[r2SCAN meta-GGA] Si dangling bond with two C back-bonds and one N back-bond near the nitridated SiO₂/4H-SiC(112̄0) interface, 0.6 Å into the 4H-SiC from interface 1, total charge 0, reaction: Si-F + H2O → Si-OH + HF (remark: one path at one site in one model; an end point may not be fully relaxed; not checked against measurements): transition-state energy E_TS referenced to the isolated neutral passivated dangling bond and H₂O(g) = 1.50 eV, energy of the reaction end point, taking the isolated charge-neutral passivated site plus H₂O(g) as zero = 1.08 eV